DFT results

Calculations on a zero-bias junction of FE Hf₀.₅Zr₀.₅O₂(001) (Pca2_1) with Ti-terminated TiN(111) on both sides (8 cation planes thick, ordered alloy, rock-salt TiN strained to fit the film, abrupt single-domain model, polarization counted from cubic fluorite, with 1/2 H added for each outermost cation at its top interface, polarized away from the top interface, at the interface that the polarization points toward) with r²SCAN+rVV10 (remark: not checked against measurements; the film became distorted at an interface; the film reconstructed here) yield a number of contacts from film O to electrode Ti, normalized by interface area of 22.7 per nm², a minimum distance between O in the film and Ti in the electrode of 2.09 Å, a mean separation of film O and electrode Ti atoms in contact across the interface of 2.18 Å, a number of contacts from film Hf to electrode Ti, normalized by interface area of 12.6 per nm², a minimum distance between Hf in the film and Ti in the electrode of 2.87 Å and a mean separation of film Hf and electrode Ti atoms in contact across the interface of 3.27 Å.
Calculations on a complex of an O vacancy defect and substitutional Si on the Al site (VO–SiAl) in θ-Al₂O₃ (space group C2/m, No. 12) (charge 0, spin 1/2, on the Al site with 4 O at a mean 1.77 Å and the O site with 3 Al at a mean 1.79 Å, about C1 symmetry, nucleus: Al with 3 O at 1.81 to 1.87 Å and 1 Si at 2.45 Å, 2.99 Å from the atom with the most spin) with r²SCAN on HSE06 geometries (remark: the isotropic part lacks core polarization) yield an isotropic hyperfine parameter a for ²⁷Al of 53.6 MHz and a ²⁷Al anisotropic hyperfine constant b (A∥ = a + 2b) of 17.5 MHz.
With PBEsol ΔSCF on r²SCAN geometries, we obtain for Ga on Zr's site next to Ga on Zr's site in monoclinic ZrO2 (space group P21/c) (charge -2, atom: Ga with 6 O at 1.94 to 2.32 Å, part of the defect) (remark: such values missed their lab check, which had only other elements) a Ga 2p core-level binding energy shift relative to substitutional Ga on the Zr site in charge state -1 of -0.28 eV.
With HSE06 ΔSCF on r²SCAN+rVV10 geometries, we obtain for a surface Hf atom (bonded to 6 O, and to N of the adsorbate; 1.5 Å below the adsorbate-free surface's top heavy atom; one of 2 alike) beside the adsorbed product of the step O-Hf(NEtMe)3* + O → O-Hf(NEtMe)2(NMeCHMe)* + OH (earlier: Hf(NEtMe)4 binds at O-H and loses NEtMe as HNEtMe) on hydroxylated (-111) face of monoclinic-phase HfO₂ bearing 2.3 terminal and 2.3 bridging OH groups per square nanometer (at a coverage of 0.76/nm²) (remark: its lab check passed, but had no case like this; its calibration, in a metal, may not carry over; the product may have lower forms; less sure, as electrons probably drifted into a level that the hole pulls down; less sure for a transition metal in a compound) an EB(Hf 4f7/2) (adsorbate-free surface E_vac = 0, calibrated to one experimental line) of 21.17 eV.
Calculations on a Ga atom (bonded to 4 O; 3.54 Å from the defect) at interstitial H (charge -1; as H on metal; nearest metals In at 1.8 Å, Zn at 2.1 Å, Ga at 2.7 Å, Zn at 3.1 Å and Ga at 3.5 Å) in amorphous InGaZnO_x (In/Ga/Zn molar ratio 3/2/1) with r2SCAN meta-GGA (remark: not checked against measurements; a learned potential made the glass; usually not the lowest form at this charge; without the cell's charged background, about 0.2 eV higher per unit of positive charge; with the core hole its sign may differ) yield an initial-state Ga 1s core-level binding energy shift relative to the Ga average in the defect-free film of -0.19 eV and an initial-state gallium 1s core-electron binding energy minus that of the same atom without the defect of -0.34 eV.
Calculations on a surface N atom (bonded to 3 Al, and to Si of the adsorbate; 0.1 Å above the adsorbate-free surface's top heavy atom) beside intact adsorbed SiHCl3 on bare AlN(10-10) (coverage 1.08 per nm²) with r²SCAN+rVV10 (remark: partly dissociated, with a bond stretched by over 18%; at best metastable, as a reacted form is lower) yield a smallest bonded N–Al distance of 1.94 Å, a longest N–Al bond of 1.95 Å and a N–Si bond length to the adsorbate of 1.72 Å.
With HSE06 on r²SCAN geometries, we obtain for an O atom (bonded to 3 In and 1 Zn; 2.85 Å from the defect) at an O vacancy with one H 2.4 Å away (charge -1; as H on metal; the missing O was bonded to 3 In and 1 Ga; the metals nearest to the vacant site are Ga at 1.4 Å, In at 1.9 Å, In at 2.1 Å, In at 2.5 Å and Ga at 3.4 Å) in amorphous form of InGaZnO₄ (remark: such values missed their lab check; a learned potential made the glass; it may ionize in a larger cell; metals trap two of the electrons, and in HSE06 such forms are almost never as stable as charge +1) a C_Q(¹⁷O) of 3.60 MHz.
Calculations on an O atom (bonded to 3 In and 1 Zn at 2.11 to 2.26 Å) in non-crystalline In-Zn oxide of metal composition In:Zn = 1:1 (pristine, quenched model 7) with r²SCAN with semicore states (remark: such values missed their lab check; a learned potential made the glass) yield a C_Q(¹⁷O) of 2.71 MHz.
Calculations on a Ga atom (bonded to 4 O; 3.93 Å from the defect) at an O vacancy (charge +2; the missing O was bonded to 3 In and 1 Ga; nearest metals Ga at 1.8 Å, In at 2.1 Å, In at 2.1 Å, In at 2.6 Å and Ga at 3.8 Å) in non-crystalline In-Ga oxide of metal composition In:Ga = 2:1 with LAK on r²SCAN geometries (remark: such values missed their lab check; a learned potential made the glass; includes a lasting rearrangement of the glass) yield a C_Q (e²qQ/h) of ⁷¹Ga of 27.2 MHz.
With PBEsol on r²SCAN geometries, we obtain for F on O's site (2.1 Å into the amorphous Al2O3 from the electrode's outer plane; nearest its centre are F at 0.0 Å, Al at 1.9 Å and Ta at 2.2 Å) in a stack of amorphous Al2O3 between TaN(001) electrodes with 4.8 more O per nm² (remark: atoms' shifts narrowly missed their lab check; one small model of the interface; the stack has a lower, rebuilt form) an Al 2p ΔBE due to the defect (initial state, single atom, r = 1.9 Å from the defect centre) of 0.31 eV, a Ta 4f ΔBE due to the defect (initial state, single atom, r = 2.2 Å from the defect centre) of -0.09 eV, an Al 2p ΔBE due to the defect (initial state, single atom, r = 2.3 Å from the defect centre) of 0.24 eV, an initial-state O 1s BE shift due to the defect for the atom with the lower of 2 distinct values 2.6 Å from its center of 0.12 eV, a defect-induced O 1s core-level binding energy shift (initial-state approximation, single atom at 2.6 Å from the defect centre, higher-valued of 2 groups there) of 0.22 eV and an initial-state O 1s BE shift due to the defect for the atom with the lower of 2 distinct values 2.8 Å from its center of -0.15 eV.
Calculations on a Ga atom (neighbours O at 1.83, 1.84, 1.91, 1.92 and 2.32 Å; nearest metal Zn at 3.08 Å; 4.8 Å from the defect) at an O vacancy holding one H (charge 0; as H on metal; the missing O was bonded to 2 Ga and 2 Zn; nearest metals Zn at 1.9 Å, Ga at 2.0 Å, Zn at 2.4 Å, Ga at 2.4 Å and Zn at 3.4 Å) in non-crystalline Ga-Zn oxide of metal composition Ga:Zn = 2:1 with r2SCAN meta-GGA (remark: not checked against measurements; a learned potential made the glass; it may ionize in a larger cell; this method's Ga and In couplings were 30 to 70% too small in two measured radicals; the isotropic part lacks core polarization; this form is never the stable one in HSE06) yield a ⁶⁹Ga isotropic hyperfine coupling constant of 136 MHz, a ⁶⁹Ga principal hyperfine coupling (smallest in magnitude) of 132 MHz, a ⁶⁹Ga hyperfine principal value (intermediate in magnitude) of 133 MHz and a ⁶⁹Ga hyperfine coupling Azz (largest-magnitude principal value) of 142 MHz.
With rev-vdW-DF2, we obtain for the reaction BCl* → B* + Cl* on Rh(100) (remark: this method missed its lab check; the saddle has no imaginary mode on a rigid slab) a transition-state energy relative to the adsorbed reactant of 0.25 eV.
With r²SCAN+rVV10, we obtain for a C atom (bonded to N and 3 C; one of 2 alike) of intact adsorbed W(NtBu)2(NMe2)2 on pristine molybdenum (110) substrate (at a coverage of 0.65/nm²) (remark: partly dissociated, with a bond stretched by over 18%; at best metastable, as a reacted form is lower) a d_C-N of 1.48 Å, a minimum C–C bond length of 1.53 Å, a maximum bond distance r_max(C–C) of 1.54 Å and a height z (z = 0 at the top heavy atom of the adsorbate-free surface) of 3.3 Å.
With RPBE on rescaled r²SCAN geometries, we obtain for a free-standing 0.97 nm diameter [100] nanowire of Mo3Al (space group Pm-3n) (24 atoms per repeat, as Al6Mo18) (remark: not checked against measurements) a formation energy per atom relative to the parent bulk crystal at 0 K of 1.097 eV atom⁻¹ and an effective surface energy γ_eff at 0 K (excess energy per nominal area) of 2.76 J m⁻².
With (RPA+rSE)@PBEsol//r²SCAN+rVV10, we obtain for the reaction HF(g) → HF(surface, split or whole) on (100) surface of Si₀.₅Ge₀.₅, reconstructed p(2×2) with buckled dimers and initially bare, after adsorbing 6.5 HF per square nanometre (simulation cell with a 1.23 nm² cross-section parallel to the surface) (remark: r2SCAN+rVV10 missed its lab check on metals; a rebuilt layer, which a real surface needn't reach; one random arrangement of the alloy) a coverage-averaged reaction energy, 0 → this coverage of -2.24 eV.
With HSE06 ΔSCF on r²SCAN+rVV10 geometries, we obtain for an N atom (in C8H26HfN4; bonded to H, 2 C and Hf; donating an H bond to O; one of 2 alike) of reacted Hf(NMe2)4 (turned into C8H26HfN4 (with H2 from the slab, on O)) on non-crystalline Ta₂O₅ carrying 4.7 OH per nm² of surface (at a coverage of 0.79/nm²) (remark: not checked against measurements; one small patch, and a learned potential made the glass; the surface is metastable, as it has a lower form; other products may be lower) a shift of the nitrogen 1s binding energy from that of nitrogen bonded to 2 C and one Hf in tetrakis(dimethylamino)hafnium vapour of 1.94 eV.
With r²SCAN+rVV10, we obtain for isolated Al adatom on an unsupported GaTe monolayer a favoured charge state q for EF in the middle of the gap of 1 e.
With HISS, we obtain for a-InGaZnO (In:Ga:Zn = 1:2:1) with one O atom replaced by N (O site originally coordinated by two Ga (1.82, 1.87 Å) and one In (2.08 Å), Fermi level at the CBM, referenced to ½N₂ and ½O₂) (remark: a learned potential made the glass; not checked against measurements, and a related check on crystals missed; one site in one model; includes a lasting rearrangement of the glass) an E_form, charge state +1 of 6.51 eV.
With HSE06 on r²SCAN geometries, we obtain for an In atom (bonded to 5 O; to 4 O without the defect; 3.88 Å from the defect) at an O vacancy holding two H (charge 0; as two H on metals; the missing O was bonded to 2 In and 2 Ga; nearest metals Ga at 1.8 Å, In at 2.3 Å, Ga at 2.5 Å, In at 2.6 Å and Ga at 3.5 Å) in non-crystalline In-Ga oxide of metal composition In:Ga = 3:1 (remark: such values missed their lab check, which had only other elements; a learned potential made the glass) a ¹¹⁵In NQCC (C_Q) of -321 MHz.
With rev-vdW-DF2, we obtain for a SnSSe (Se-Sn-S from the bottom) on PtSe₂ bilayer in AbC CbA stacking (sites labeled bottom to top, uppercase for anions and lowercase for cations, strained to the same lattice parameter) (remark: not checked against measurements) a potential step (top vacuum minus bottom vacuum) of -295.0 mV.
Calculations on hydrogen interstitial at a coherent twin boundary (CTB) lying on (111) in InP (space group F-43m, No. 216) (rotation twin, charge state +1, relative to its most stable bulk site on the lower-energy side of the polar boundary) with HSE06 on r²SCAN geometries (VASP) (remark: not checked against measurements; a relaxation didn't converge; uncertain by about 0.005 eV from the potential step across the fault) yield a defect site energy at a distance of 0.2 Å from the central plane of the fault in the cation-face direction (coordination: 1 P) of -0.008 eV and a defect site energy at a distance of 3.6 Å from the central plane of the fault in the cation-face direction (coordination: 1 P) of -0.039 eV.
With r²SCAN+rVV10, we obtain for isolated Pt adatom on an unsupported 1T-ZrSe₂ monolayer (remark: such values missed their lab check) a (−/0) defect level above the top of the valence band of 0.89 eV, a (−/0) defect level below the bottom of the conduction band of -0.05 eV and a vacuum-referenced (0/-1) charge transition level of -5.10 eV.
With r²SCAN+rVV10 on rev-vdW-DF2 geometries, we obtain for an ordered monolayer of the amine C6H7N (R-NH2 → RNH2*, R = phenyl) on pristine (111) facet of Pd (remark: not checked against measurements; r2SCAN+rVV10's magnetism here may be an artefact; a small difference, which magnifies errors; at one density or more, not every molecule is bonded to the surface) a reaction energy ΔEr per molecule inserted into the monolayer (from 3.81 to 4.36 molecules/nm², negative if downhill) of -0.5 eV.
Calculations on an O atom (bonded to 1 In and 3 Zn at 1.95 to 2.09 Å) in amorphous InGaZnO_x (In/Ga/Zn molar ratio 5/1/6) (pristine, quenched model 7) with r²SCAN with semicore states (remark: such values missed their lab check; a learned potential made the glass) yield a C_Q(¹⁷O) of 1.79 MHz.
With HSE06 ΔSCF on r²SCAN+rVV10 geometries, we obtain for an O atom (in C10H14InO4; bonded to C and In; one of 4 alike) of the adsorbed product of the step O-H* + In(acac)3 → O-In(acac)2* + Hacac on hydroxylated wurtzite ZnO(0001), with 5.6 bridging OH per nm² (coverage 0.92 per nm²) (remark: its lab check passed, but had no case like this; the slab has an unscreened polarization field; the slab's own field lowers the top's lines by roughly 0.2 eV against the substrate's; the product may have lower forms) an EB(O 1s) (adsorbate-free surface E_vac = 0, calibrated to one experimental line) of 535.23 eV and an O 1s binding energy shift relative to the substrate peak of 2.12 eV.
With HSE06 hybrid DFT, we obtain for a •N≡Si2Ga dangling bond with an added F, near the interface of Si₃N₄ on polar-face Al₀.₂₅Ga₀.₇₅N (1.3 Å on the a-Si₃N₄ side of interface 1, Al₀.₂₅Ga₀.₇₅N(0001) metal face) (remark: one site in one model; the passivant also bonds to other atoms) a total spin moment in charge state 0 of 0.00 μ_B, a d(F–N), shortest bond of the F atom, q = 0 of 1.423 Å and a net atomic charge on the F atom from IAO population analysis, charge state 0 of -0.15 e.
Calculations on the reaction Ni(tmeda)(C2H4)Cl* → Ni(tmeda)Cl* + C2H4* on Al-terminated Ni2Al3(10-11) (tmeda: tetramethylethylenediamine) with RPBE//rev-vdW-DF2 (remark: this method puts whole depositions too far uphill) yield an energy change of the surface reaction, each species adsorbed on its own of -1.90 eV.
Calculations on a Si vacancy with added 4 H near the interface of HfO2/SiO2 on Si0.75Ge0.25(001) strained to Si (Si₀.₇₅Ge₀.₂₅ side, 3.1 Å from interface 1, i.e. the upper (001) face of Si₀.₇₅Ge₀.₂₅ meeting SiO₂) with HSE06 hybrid DFT (remark: one site in one model; shallow levels aren't counted) yield a q (E_VBM ≤ EF ≤ E_CBM, Si₀.₇₅Ge₀.₂₅) of 0.00 e.
Calculations on IrCl(CO)₃ on C₂H₅/Ir(111) at a precoverage of 3.9 C₂H₅/nm² (1.03 nm² of surface per periodic cell) with RPBE//rev-vdW-DF2 (remark: the same calculation in rev-vdW-DF2 missed its lab check on clean surfaces; the layer rearranges into a higher form than its reference, and a lower one may exist; an adsorbed state may be short-lived; it may split as it lands) yield a chemisorption or physisorption energy (negative if bound) of 0.18 eV and an adsorption energy difference from the bare surface (positive if weaker) of 1.74 eV.
With r²SCAN+rVV10//rev-vdW-DF2, we obtain for the reaction Ni(acac)2(g) + SiH3CH3(g) → NiSi(s) + 2 Hacac(g) + 1/5 CH2CCHCCH(g) + 8/5 H2(g) (Hacac: acetylacetone (enol), acac: acetylacetonate) (remark: this method missed its lab check, putting depositions too far uphill) an electronic energy of reaction of 0.29 eV, a ΔG_rxn (200 °C, each gas at 1 bar) of -1.05 eV, a ΔG_rxn (300 °C, each gas at 1 bar) of -1.29 eV and a ΔG_rxn (400 °C, each gas at 1 bar) of -1.54 eV.
With r²SCAN+rVV10, we obtain for a wurtzite ZnO(0001) slab between two CoAl(110) contacts held at equal potential (8 cation planes thick, CsCl-type CoAl strained to fit the film, single domain) (remark: not checked against measurements) a minor principal strain imposed on the electrode to fit the film (positive in tension) of -0.8 % and a maximum in-plane principal strain applied to the electrode to match the film (positive for tension) of 1.3 %.
Calculations on an O atom (bonded to 1 In, 2 Ga and 1 Zn; to 2 Ga and 1 Zn without the defect; 2.90 Å from the defect) at interstitial H (charge +1; as a hydroxyl; nearest metals Zn at 2.4 Å, Zn at 2.4 Å, Zn at 2.5 Å, In at 2.7 Å and Zn at 2.8 Å) in amorphous InGaZnO_x (In/Ga/Zn molar ratio 1/1/2) with LAK on r²SCAN geometries (remark: such values missed their lab check; a learned potential made the glass; includes a lasting rearrangement of the glass; the sign means little, as η is near 1) yield a C_Q(¹⁷O) of -2.84 MHz.